First-principles data

PET-OMat-S (machine-learned potential) gives FeCoNi in #107 a lowest optical phonon at the zone centre (negative if imaginary) of 146.1 cm⁻¹.
PBE+D3(BJ) gives VSnS4 in P2/m a lowest optical phonon at the zone centre (negative if imaginary) of -68.11 cm⁻¹.
PET-OMat-S+D3(BJ) (machine-learned potential) predicts that HfSn2S5Se in #8 has a lowest optical phonon at the zone centre (negative if imaginary) of 42.62 cm⁻¹.
MACE-MPA-0+D3(BJ) (machine-learned potential) gives antimony telluride in #62 a lowest optical phonon at the zone centre (negative if imaginary) of 10.79 cm⁻¹.
MACE-MPA-0 (machine-learned potential) gives Ge5SSe2Te2 in Cm a lowest optical phonon at the zone centre (negative if imaginary) of 21.84 cm⁻¹.
PET-OMAD-S (machine-learned potential) gives PtPdSi in P-62m a lowest optical phonon at the zone centre (negative if imaginary) of 53.78 cm⁻¹.
PET-OMat-S (machine-learned potential) gives CdCrSe2 in R3m a lowest optical phonon at the zone centre (negative if imaginary) of 31.14 cm⁻¹.
PET-OMat-S (machine-learned potential) gives Fe2SeTe in #187 a lowest optical phonon at the zone centre (negative if imaginary) of 83.42 cm⁻¹.
PBE predicts that SrGeMoO6 in #149 (remark: doubtful) has a lowest optical phonon at the zone centre (negative if imaginary) of -43.60 cm⁻¹.
PET-MAD-S 1.6 (machine-learned potential) gives YScInN3 in #107 a lowest optical phonon at the zone centre (negative if imaginary) of 120.4 cm⁻¹.
EAM (force field) predicts that FeCoNi2 in Pmmm has a lowest optical phonon at the zone centre (negative if imaginary) of 105.3 cm⁻¹.
PBEsol predicts that Ta2WRu in P4/mmm has a lowest optical phonon at the zone centre (negative if imaginary) of 100.7 cm⁻¹.
MACE-MPA-0 (machine-learned potential) gives HfTi2N3 in #139 a lowest optical phonon at the zone centre (negative if imaginary) of 134.2 cm⁻¹.
PBE gives MgZnSe2 in #160 a lowest optical phonon at the zone centre (negative if imaginary) of 53.81 cm⁻¹.
MEAM (force field) predicts that PtNi6 in C2/m has a lowest optical phonon at the zone centre (negative if imaginary) of 105.4 cm⁻¹.
SevenNet-l3i5+D3(BJ) (machine-learned potential) predicts that Ga6TeSe5 in #8 has a lowest optical phonon at the zone centre (negative if imaginary) of 43.63 cm⁻¹.
MACE-MPA-0 (machine-learned potential) predicts that Ga5P2As3 in Imm2 has a lowest optical phonon at the zone centre (negative if imaginary) of 68.25 cm⁻¹.
PET-MAD-S 1.6 (machine-learned potential) gives Hf2Nb3 in #69 a lowest optical phonon at the zone centre (negative if imaginary) of -49.11 cm⁻¹.
PET-OMat-S (machine-learned potential) predicts that VWN2 in Imm2 has a lowest optical phonon at the zone centre (negative if imaginary) of 253.4 cm⁻¹.
PBEsol gives InGa2Sb3 in #156 a lowest optical phonon at the zone centre (negative if imaginary) of 32.48 cm⁻¹.
PBE predicts that BaCeO2F2 in R3m has a lowest optical phonon at the zone centre (negative if imaginary) of 81.73 cm⁻¹.
PET-OMat-S (machine-learned potential) gives RuNiAgAl2 in #107 a lowest optical phonon at the zone centre (negative if imaginary) of 98.86 cm⁻¹.
PBEsol gives PbSi3C4 in #156 a lowest optical phonon at the zone centre (negative if imaginary) of 85.05 cm⁻¹.
SevenNet-0 (machine-learned potential) gives TiNbGe4 in #22 a lowest optical phonon at the zone centre (negative if imaginary) of 75.15 cm⁻¹.
PET-OMat-S (machine-learned potential) gives PdNiSi2 in #99 a lowest optical phonon at the zone centre (negative if imaginary) of 143.0 cm⁻¹.
PET-MAD-S 1.6 (machine-learned potential) gives In2PSb in #156 a lowest optical phonon at the zone centre (negative if imaginary) of 41.35 cm⁻¹.
PBE gives Nb2SC in #44 a lowest optical phonon at the zone centre (negative if imaginary) of 164.3 cm⁻¹.
PET-OMat-S (machine-learned potential) gives FePtSi2 in P21 a lowest optical phonon at the zone centre (negative if imaginary) of 65.31 cm⁻¹.
SevenNet-l3i5 (machine-learned potential) predicts that KLaTi2O6 in #121 has a lowest optical phonon at the zone centre (negative if imaginary) of -128.0 cm⁻¹.
SevenNet-l3i5 (machine-learned potential) predicts that Pd2Ni3 in #12 has a lowest optical phonon at the zone centre (negative if imaginary) of 104.8 cm⁻¹.
PET-MAD-S 1.6 (machine-learned potential) gives PtZnGa8 in #21 a lowest optical phonon at the zone centre (negative if imaginary) of 18.07 cm⁻¹.
PBE predicts that TiNb3C2N2 in #187 has a lowest optical phonon at the zone centre (negative if imaginary) of 106.6 cm⁻¹.